Simulation summary

r²SCAN run on monoclinic zinc uranate (ZnUO4) in P21/c, (10-1)-oriented surface finished: surface energy γ = 0.81 J/m^2
r²SCAN run on rhombohedral Sc2Pd2Se3 in R-3m, (01-15)-oriented surface finished: surface energy γ = 0.30 J/m^2
r²SCAN run on monoclinic Nb2TaO6 in P21/c, (30-1)-oriented surface finished: surface energy γ = 0.97 J/m^2
r²SCAN run on orthorhombic ordered HfGe0.5Si1.5 in Amm2, (013)-oriented surface finished: surface energy γ = 1.51 J/m^2
r2SCAN+rVV10 run on AcPaC2 in R-3m, (10-17) surface finished: surface energy γ = 1.10 J/m^2
r²SCAN run on rhombohedral Al3IrZr2 in R-3m, (10-11)-oriented surface finished: surface energy γ = 1.91 J/m^2
r2SCAN+rVV10 run on orthorhombic silicon ditelluride (SiTe2) in Fdd2, (001)-oriented surface finished: surface energy γ = 0.26 J/m^2
r²SCAN run on monoclinic ThCeBa2O6 in P21/c, (001)-oriented surface finished: surface energy γ = 0.83 J/m^2